Calculated properties

Within r2SCAN, ZrTiN2 (P-3m1) is found to have a DOS near EF (about ±0.4 eV) of 0.366 states/eV per atom.
A neutral Al-on-Pt antisite in RuCo2PtAl4 (R-3m) (32-atom cell) was studied in HSE06, where its DOS near EF (about ±0.4 eV) equals 0.185 states/eV per atom.
Within BEEF-vdW, a lead atom occupying an indium lattice site (site 2 of 2) in monoclinic calcium indium tin telluride CaIn2SnTe4 (P2/m) (1 out of 8) is found to have a DOS near EF (about ±0.4 eV) of 0.445 states/eV per atom.
Within rSCAN, cubic iridium platinum silicide IrPtSi (F-43m) is found to have a DOS near EF (about ±0.4 eV) of 0.277 states/eV per atom.
6H-BaRuO3 (P63/mmc) was studied in TASK, where its DOS near EF (about ±0.4 eV) equals 0.616 states/eV per atom.
orthorhombic intermetallic La2Ni3Pd2Au2 (Fmm2) was studied in r2SCAN, where its DOS near EF (about ±0.4 eV) equals 0.596 states/eV per atom.
Within PBEsol, a titanium atom occupying a tantalum lattice site (site 1 of 4) in monoclinic tantalum niobium molybdenum carbide Ta5Nb2MoC8 (C2/m) (1 out of 10) is found to have a DOS near EF (about ±0.4 eV) of 0.330 states/eV per atom.
Hf4Ti3N7 (R3m) was studied in r2SCAN, where its DOS near EF (about ±0.4 eV) equals 0.352 states/eV per atom.
Within HSE06, neutral antisite magnesium on the silicon sublattice (5-fold site) in tetragonal strontium magnesium palladium silicide Sr2MgPd4Si3 (P-4m2) (40-atom simulation cell) is found to have a DOS near EF (about ±0.4 eV) of 0.400 states/eV per atom.
Within PBEsol, NbFeIrAl (F-43m) is found to have a DOS near EF (about ±0.4 eV) of 0.550 states/eV per atom, a spin polarisation near the Fermi level of 70.96 % and a largest single-site spin moment (m_max) of 1.049 μB.
monoclinic intermetallic Ag5Cu3 (C2/m) was studied in r2SCAN (remark: doubtful), where its DOS near EF (about ±0.4 eV) equals 0.254 states/eV per atom.
Within HSE06, a nickel atom occupying a gold lattice site in tetragonal lanthanum gold silver germanide LaAuAgGe2 (I-4m2) (dopant: Ni, 11.1%) is found to have a DOS near EF (about ±0.4 eV) of 0.242 states/eV per atom.
Within r2SCAN, orthorhombic intermetallic MnFe3Co4Ni8 (Pmm2) is found to have a DOS near EF (about ±0.4 eV) of 0.594 states/eV per atom, a spin polarisation near the Fermi level of -52.56 % and a largest single-site spin moment (m_max) of 3.505 μB.
Within r²SCAN+SOC, an indium atom occupying a silicon lattice site (4-fold site) in orthorhombic lanthanum gold gallium silicide La2Au4GaSi3 (C222) (1 out of 9) is found to have a DOS near EF (about ±0.4 eV) of 0.329 states/eV per atom.
trigonal intermetallic Mg3RuZn8 (P3m1) was studied in vdW-DF-cx, where its DOS near EF (about ±0.4 eV) equals 0.247 states/eV per atom.
A neutral rhodium vacancy (next to 6 Ga and 3 Mg) in trigonal intermetallic MgRhGa (P31m) (27-atom simulation cell) was studied in r²SCAN+rVV10, where its DOS near EF (about ±0.4 eV) equals 0.366 states/eV per atom.